{"compound": "ordered Ba1.5Sr0.5Si", "space_group": "Pmc2_1", "method": "r²SCAN", "maximum phonon frequency [cm-1]": 233, "frequency of the highest longitudinal optical (LO) mode at the Γ point [cm-1]": 231, "⟨ωph⟩ [cm-1]": 107, "Debye temperature from the mean phonon frequency [K]": 206, "largest phonon band gap [cm-1]": 36, "energy of zero-point lattice vibrations [meV atom⁻¹]": 20.0}
{"compound": "ordered W0.875Mo0.125", "space_group": "Im-3m", "method": "r²SCAN", "maximum phonon frequency [cm-1]": 249, "⟨ωph⟩ [cm-1]": 168, "Debye temperature from the mean phonon frequency [K]": 322, "largest phonon band gap [cm-1]": 9, "energy of zero-point lattice vibrations [meV atom⁻¹]": 31.2, "cv at 298 K [J/g·K]": 0.136}